DFT results

gaseous GaH3(thf), name: trihydrido(tetrahydrofuran)gallium by ωB97M-V//ωB97X-D3(BJ) (remark: the ion is at best metastable) → Ga 4p character of the added electron's orbital in the dissociated anion 79 %, Ga 4s character of the added electron's orbital in the dissociated anion 10 %, H 1s character of the added electron's orbital in the dissociated anion 8 %, √⟨r²⟩ for the orbital holding the added electron in the fragmented anion 2.1 Å